First-principles data

Task: estimate the HSE06 hybrid DFT result for Ac3Ga2RhO9 (space group P-3m1, No. 164).
Answer: calculated band gap Eg 3.20 eV

Q: What does HSE06 hybrid DFT give for SnSb3Se6 (space group P21/m)?
A: The calculated band gap Eg is 0.00 eV.

Q: What does r2SCAN+rVV10 give for SbNS2Cl6 (space group Immm)?
A: The calculated band gap Eg is 1.81 eV.

Task: estimate the r2SCAN+rVV10 result for KCaAsCl6 (space group P312).
Answer: calculated band gap Eg 3.82 eV